The reaction Mo(MeCp)(CO)2(NO) → O* + C8H7MoNO2* (Mo(MeCp)(CO)2(NO) = dicarbonyl(methylcyclopentadienyl)(nitrosyl)molybdenum) at a full inhibitor layer of butanethiol (bound by BuSH → C4H9S* + ½ H2; 5.9 per nm²), less one molecule per cell, on bare Mo(110) surface (1.54 nm² of surface per supercell) was studied in r²SCAN+rVV10 (remark: not checked against measurements; the inhibitors move aside, over an unknown barrier), where its ΔE, separated reactants → adsorbed products equals -4.69 eV.

Within rev-vdW-DF2, the surface reaction Si2H6_ads + Br_ads → SiH3SiH2_ads + HBr_ads on Si-terminated NbSi2(10-12) (remark: not checked against measurements) is found to have a reaction energy with each species adsorbed separately of 0.75 eV.

Within optB88-vdW//rev-vdW-DF2, Ti(C6H6)(NH3)(ads) → Ti(C6H6)(NH2)(ads) + H(ads) on TiN(100) with mixed N/Ti termination (remark: this method puts whole depositions too far uphill) is found to have a reaction energy with each species adsorbed separately of -0.66 eV.

Within r²SCAN+rVV10//rev-vdW-DF2, the dissociation step *CHCCCHCHC → *CCHCHC + *CHC on the (211) facet of Ir (remark: not checked against measurements) is found to have a reaction energy with each species adsorbed separately of -0.60 eV.

the Al(CH2CHCH2)(C2H5)2* fragmentation step giving Al(CH2CHCH2)(C2H5)* + C2H5* on a CoAl(110) slab with an Al/Co mixed termination was studied in rev-vdW-DF2 (remark: this method puts whole depositions too far uphill; a bond is so stretched that an adsorbate may be little more than its pieces), where its reaction energy with each species adsorbed separately equals -0.36 eV.

the reaction AlI* + H* → Al* + HI* on Al-terminated Al3Ti(110) was studied in rev-vdW-DF2 (remark: this method puts whole depositions too far uphill), where its reaction energy with each species adsorbed separately equals 1.58 eV.

Within r²SCAN+rVV10, the etch step (*Ge)(*GeF)(*Si)SiF + F(g) → (*Ge)(*Si)SiF2 + *GeF• (F• breaking the Si-Ge dimer bond, from the Si side) on Si0.5Ge0.5(100)-(2×1) slab with every dimer atom bonded to a single F (one Si at the site coordinated before the step to F at 1.59 Å, Si at 2.36 Å and Ge at 2.39 and 2.47 Å, 1.22 nm² simulation cell) (remark: not checked against measurements; one random arrangement of the alloy) is found to have a reaction energy relative to the separated reactants of -4.57 eV.

Within r²SCAN+rVV10//rev-vdW-DF2, the elementary step SiH2I2* → SiHI2* + H* on the Si-terminated (210) surface of HfSi (cell with b < c < a) (remark: not checked against measurements; an adsorbate has partly split) is found to have a reaction energy with each species adsorbed separately of -0.31 eV.

the elementary step cyclo[CH2CH2CHCHCH]* → CpH* + H* over Ru(0001) was studied in r²SCAN+rVV10//rev-vdW-DF2 (remark: not checked against measurements), where its reaction energy with each species adsorbed separately equals -0.55 eV.

bond scission in adsorbed CH3OH yielding CH3O* + H* on the Ni/Si termination of NiSi(010) (Miller indices for b < a < c) was studied in RPBE//rev-vdW-DF2 (remark: not checked against measurements), where its reaction energy with each species adsorbed separately equals -0.95 eV.

the dissociation step *CHCHO → *HCO + *CH on the (110) facet of W was studied in RPBE//rev-vdW-DF2 (remark: not checked against measurements), where its reaction energy with each species adsorbed separately equals -0.89 eV.

Within rev-vdW-DF2, the reaction CH3N(C)CH2CNCH2* + O* → CH3N(C)CH2CNCH* + OH* on Ni(111) (remark: not checked against measurements) is found to have a reaction energy with each species adsorbed separately of 0.16 eV.

Within ωB97M-V//r²SCAN+rVV10, the reaction Ru(C6H6)(chd·H)* + H2 → RuH(C6H6)(chd·H)* + H* (with that H on an atom that held the fragment, and then RuC12H16 leaves to the gas) on amorphous SiO2 with 4.1 OH per nm², carrying the product of O-H* + Ru(C6H6)(chd) → O-Ru(C6H6)(chd·H)* (1.45 nm² of surface per supercell) (remark: not checked against measurements; one patch of a glass that a learned potential made; the precursor's own reaction is doubtful; the reference surface relaxed to a lower form; the slab has a lower form) is found to have a ΔE, separated reactants → adsorbed products of -0.09 eV, an overall reaction energy, separated reactants to separated products of 1.22 eV and a desorption energy of the gaseous by-product of 1.32 eV.

Rh(111): cyclo[CH(O)CH2CH2CHCHCH2CH2CH]* → cyclo[CCH2CH2CH(O)CHCH2CH2CH]* + H* was studied in r²SCAN+rVV10//rev-vdW-DF2 (remark: not checked against measurements; the slab's lower magnetic state isn't used), where its reaction energy with each species adsorbed separately equals -0.49 eV.

The reaction [C6H6N]* + Mo(C6H6)2 → [C6H6N]Mo(C6H6)* + C6H6 at a full inhibitor layer of aniline (bound by aniline + OH* → C6H6N* + H2O; 4.5 per nm²), less one molecule per cell, on a-Al2O3 with an OH site density of 7.2 sites/nm² (1.11 nm² of surface per supercell) was studied in r²SCAN+rVV10 (remark: not checked against measurements; a structure isn't fully relaxed; one patch of a glass that a learned potential made; the slab has a lower form), where its overall reaction energy, separated reactants to separated products equals 1.10 eV.

Within HSE06-D3(BJ)//r²SCAN+rVV10, the reaction Cl* + H* → HCl(g) (recombinative desorption) at the two atoms of one dimer (Ge-Cl and Ge-H) on otherwise H-passivated Ge(001) 2×1 strained +1.5% in plane (slab model with a 2.64 nm² lateral cell) (remark: not checked against measurements) is found to have a reaction energy including product desorption of 2.08 eV.

The reaction SiH2(g) → SiH2* (addition to dangling bonds; the Si atom bridges the two sites) at two neighbouring atoms of a step's edge (bare Si and bare Si) on bilayer-stepped 4H-SiC(000-1), otherwise H-saturated (slab model with a 2.62 nm² lateral cell) was studied in r²SCAN+rVV10 (remark: not checked against measurements; a structure isn't fully relaxed; its electronic state is in doubt), where its reaction energy from separated reactants to product equals -4.25 eV.

the reaction SiHN(C(CH3)(NCH(CH3)2))(CH(CH3)2)* → SiN(C(CH3)(NCH(CH3)2))(CH(CH3)2)* + H* on Co/Si-terminated CoSi2(110) was studied in r²SCAN+rVV10//rev-vdW-DF2 (remark: not checked against measurements), where its reaction energy with each species adsorbed separately equals -0.63 eV.

the reaction H2* + Cl* → HCl* + H* on Si-terminated C49-TiSi2(021) (axes a < c < b) was studied in r²SCAN+rVV10//rev-vdW-DF2 (remark: not checked against measurements), where its reaction energy with each species adsorbed separately equals 0.87 eV.

Within RPBE//rev-vdW-DF2, CCC(a) → C2(a) + C(a), CoSi(100), Co/Si termination (remark: not checked against measurements; the surface itself rearranges) is found to have a reaction energy with each species adsorbed separately of 0.76 eV.

The reaction P=O + NH3 → P(NH2)-OH of one molecule with one P=O bond in Si28B6P4O75 glass (a borophosphosilicate with Si, B and P in the atomic proportions 14:3:2) (at one 1.45 Å bond picked for a low transition state, with the attacked P bonded to O at 1.45, O at 1.56, O at 1.57 and O at 1.58 Å, and the double bond's O to P at 1.45 Å, the 1st of 2 such) was studied in r²SCAN+rVV10 (remark: this method missed its lab check on reaction energies; the glass is a bond-switching model), where its ΔE_rxn (vs. free molecule + empty glass, negative = favourable) equals 0.40 eV.

Within rev-vdW-DF2//r²SCAN+rVV10, the reaction Ru(PhEt)(Et-chd) → Ru(PhEt)* + Et-chd (Ru(PhEt)(Et-chd) = (1-ethyl-1,4-cyclohexadiene)(ethylbenzene)ruthenium) on a-HfO2 with an OH site density of 6.7 sites/nm² (1.19 nm² of surface per supercell) (remark: not checked against measurements; one patch of a glass that a learned potential made) is found to have a ΔE, separated reactants → adsorbed products of 0.73 eV, an overall reaction energy, separated reactants to separated products of 1.44 eV and a desorption energy of the gaseous by-product of 0.70 eV.

the dissociation step C2_ads → 2 C_ads on Pt(111) was studied in r²SCAN+rVV10//rev-vdW-DF2 (remark: not checked against measurements), where its reaction energy with each species adsorbed separately equals -1.44 eV.

The reaction Si-O + H2 → Si-H + H-O of one molecule with one Si-O bond in porous carbon-doped oxide (SiCOH) with a methyl-to-silicon ratio of 2:3 (Si27C18O45H54 supercell) (one bond selected for low ETS, r = 1.62 Å, θ(Si–O–Si) = 136°, nearest neighbors of attacked Si: 3 O and 1 C, of leaving O: 2 Si) was studied in rev-vdW-DF2 on r²SCAN+rVV10 geometries (remark: the same calculation in r2SCAN+rVV10 missed its lab check on reaction energies; the glass is a bond-switching model), where its ΔE_rxn (vs. free molecule + empty glass, negative = favourable) equals 1.20 eV.